Calculated properties

PtRh (P6̄m2, #187) by r2SCAN meta-GGA => density 16.94 g/cc, average nearest-neighbour interatomic distance 2.722 Å, unit cell dimension a 2.722 Å, cell length c 4.552 Å, average distance from the Pt site to its 12 nearest neighbors 2.744 Å